Computed values

| Compound | Space group | Case | Method | Remark | Formation energy [eV/atom] |
|---|---|---|---|---|---|
| orthorhombic Rh$_{2}$ZnGe$_{3}$ | Fmm2, orthorhombic | - | LAK | doubtful: it includes the strain energy of another functional's geometry | -0.18 |
| rhombohedral Sc$_{2}$InGaS$_{6}$ | R3, rhombohedral | - | PW91 | doubtful: it includes the strain energy of another functional's geometry | -1.20 |
| tetragonal AlIn | P4/mmm, tetragonal | - | DFT (r2SCAN) | - | 0.20 |
| hexagonal Mo$_{2}$SSe$_{3}$ | P-6m2, hexagonal | - | DFT (PBE) | doubtful: it includes the strain energy of another functional's geometry | -0.71 |
| trigonal InPN$_{2}$ | P3m1, trigonal | - | DFT (PBE) | doubtful: it includes the strain energy of another functional's geometry | 0.40 |
| WMo4C5 | Amm2 | - | BLYP | doubtful: it includes the strain energy of another functional's geometry | -0.16 |
| tetragonal Sr$_{2}$MgSn$_{2}$O$_{7}$ | P-42$_{1}$m, tetragonal | - | SevenNet-0 (machine-learned potential) | - | -2.20 |
| monoclinic Li$_{4}$MnVO$_{6}$ | C2/c, monoclinic | - | PBE+U | - | -2.34 |
| Nb6C5N | C2/m | - | DFT-LDA | - | -0.76 |
| NaCuO | I4/mmm | - | SevenNet-0+D3(BJ) (machine-learned potential) | - | -1.01 |
| monoclinic InGa$_{4}$Sb$_{5}$ | Cm, monoclinic | - | DFT (PBEsol) | - | -0.10 |
| hexagonal Hf$_{3}$Bi$_{2}$S$_{3}$ | P-62m, hexagonal | - | PET-OMAD-S (machine-learned potential) | - | -0.88 |
| HfW2TiO8 | P2/m | - | DFT (PBEsol) | - | -2.52 |
| tetragonal HfSnO$_{4}$ | P-4m2, tetragonal | - | DFT (PBEsol) | - | -2.57 |
| trigonal Au$_{2}$CuCl$_{3}$ | P-3m1, trigonal | - | DFT (PBEsol) | - | 0.00 |
| hexagonal AgTiAl$_{2}$ | P-6m2, hexagonal | - | DFT (r2SCAN) | - | -0.22 |
| cubic AlIn$_{3}$P$_{4}$ | P-43m, cubic | - | PBE+D3 | - | -0.34 |
| rhombohedral ScAgO$_{2}$ | R3m, rhombohedral | - | DFT (PBEsol) | - | -2.21 |
| monoclinic AuAgSb$_{3}$ | C2, monoclinic | - | DFT (PBEsol) | - | 0.07 |
| orthorhombic CuGaCl$_{4}$ | Cmmm, orthorhombic | - | PBE+D3(BJ) | - | -0.86 |
| orthorhombic GaB$_{2}$Sb$_{2}$P | Amm2, orthorhombic | - | DFT-LDA | doubtful: it includes the strain energy of another functional's geometry | 0.69 |
| WTe$_{2}$ | - | 2D sheet | PET-OMat-S (machine-learned potential) | - | -0.09 |
| tetragonal BaSrF$_{4}$ | P4/nmm, tetragonal | - | DFT (PBEsol) | - | -3.96 |
| tetragonal LaBiTi$_{2}$O$_{6}$ | P4/mmm, tetragonal | - | DFT (PBEsol) | - | -2.72 |